Simulation summary

[LDA] rhombohedral Ba₂AgSb (barium silver antimonide) in No. 160: calculated lowest direct bandgap = 0.686 eV
[HSE06] tetragonal MgCdGe₂As₄ in No. 82: calculated band gap Eg = 1.0 eV
[HSE06] rhombohedral Pb₅Se₄Te in No. 166, ε_biax = +2% in the (0001) plane: mean atomic volume = 31 Å³ per atom
[PBEsol] monoclinic Au₂Al₂Se₃Te in No. 5: calculated lowest direct bandgap = 1.065 eV
[r2SCAN-L] rhombohedral Sr₂Au₃Ge (strontium gold germanide) in No. 166, ε_biax = -1.5% in the (0001) plane: average DOS within approximately ±0.2 eV of the Fermi level = 0.435 states/eV per atom, strain energy per atom = 4.911 meV atom⁻¹, avg. in-plane stress (+ = tension) = -1.937 GPa
[PBEsol] BaRh2O6 in P-31m: elastic constant C33 = 92.70 GPa, elastic constant C44 = 30.03 GPa, ν (Hill average) = 0.339, aggregate compressional wave velocity VP = 4.950 km s⁻¹, polycrystalline transverse sound velocity = 2.442 km s⁻¹, Debye temperature derived from elastic moduli = 335.3 K
[PBEsol] SrLaAg2Sb2 in P-3m1: average DOS within approximately ±0.2 eV of the Fermi level = 0.384 states/eV per atom
[PBEsol] cubic intermetallic HfPtCuZn in No. 216, in the unit cell of TaPtCuZn: average DOS within approximately ±0.2 eV of the Fermi level = 0.528 states/eV per atom, Fermi-surface average of vF = 4.860 10⁵ m/s, polarization-averaged intraband plasma energy = 4.972 eV, orientationally averaged ρλ figure of merit = 10.49 10⁻¹⁶ Ω m²
[r2SCAN+D3(BJ)] orthorhombic YNaSSe in No. 65: εs = 21
[r2SCAN] BePbSb2 in I-42d, +2% biaxial strain in the (100) plane (remark: without LO-TO splitting): highest phonon wavenumber at q = 0 (without LO–TO splitting) = 452 cm^-1
[r2SCAN+D3(BJ)] tetragonal intermetallic LaAgGa₂Al in No. 119: average DOS within approximately ±0.2 eV of the Fermi level = 0.233 states/eV per atom
[LDA] tetragonal SrAgCuSi₂ (strontium silver copper silicide) in No. 119: average DOS within approximately ±0.2 eV of the Fermi level = 0.306 states/eV per atom
[CHGNet 0.3.0 (machine-learned potential)] MoB3 in R-3m, +1.6% biaxial strain in the (0001) plane: wavenumber of the lowest-lying optical phonon at the Brillouin zone centre (negative if imaginary) = 159.8 cm^-1
[GFN1-xTB (tight binding)] orthorhombic Si₄GeSn₃ in No. 35, ε_biax = +4.5% in the (001) plane: wavenumber of the lowest-lying optical phonon at the Brillouin zone centre (negative if imaginary) = 24.47 cm^-1
[r2SCAN] tetragonal Si₂CGe in No. 122, ε_biax = -2.25% in the (001) plane: strain along the (001) plane normal = 1.665 %
[HSE06+BSE] rhombohedral Ca₃Ta₂O₈ (calcium tantalum oxide) in No. 166: n(589 nm) with excitonic effects = 1.968
[PBEsol] CsCl-type VFe: average DOS within approximately ±0.4 eV of the Fermi level = 1.306 states/eV per atom, DOS spin polarization near EF = 48.10 %, ω_max(Γ) of the simulation cell = 304.9 cm^-1, largest local spin magnetic moment μ_spin = 0.953 μB; vs experiment: ordered moment 0.9 μB (for Fe, ordered alloy, sublattice average, slight atomic disorder, neutron diffraction)
[MACE-MPA-0 (machine-learned potential)] orthorhombic Ti₃C (titanium carbide) in No. 65: mean atomic volume = 14 Å³ per atom
[EAM (force field)] tetrataenite (NiFe), -3% strain applied along the [100] axis (remark: without LO-TO splitting): highest phonon wavenumber at q = 0 (without LO–TO splitting) = 496 cm^-1
[PBEsol] In4P3Sb in R3m: wavenumber of the lowest-lying optical phonon at the Brillouin zone centre (negative if imaginary) = 30.63 cm^-1
[PBEsol] trigonal intermetallic BaScMg₂In₂ in No. 164 (remark: without LO-TO splitting): highest phonon wavenumber at q = 0 (without LO–TO splitting) = 260 cm^-1
[r2SCAN+D3(BJ)] BiIn2SbTe6 in Pm, -1.5% biaxial strain in the (001) plane (remark: without LO-TO splitting): highest phonon wavenumber at q = 0 (without LO–TO splitting) = 168 cm^-1
[HSE06+BSE] trigonal magnesium orthotitanate (Mg₂TiO₄) in No. 164, applied [11̄00]–[0001] shear of +1.5%: binding energy of the lowest zero-momentum exciton = 1.923 eV, photon energy of the first optically allowed exciton resonance = 4.444 eV, n(589 nm) with excitonic effects = 1.918; vs experiment: unstrained Mg2TiO4 (cubic, Fd-3m): refractive index 1.959 (at 589 nm)
[PBEsol+SOC] orthorhombic intermetallic HfPd₅ in No. 65: average DOS within approximately ±0.2 eV of the Fermi level = 0.453 states/eV per atom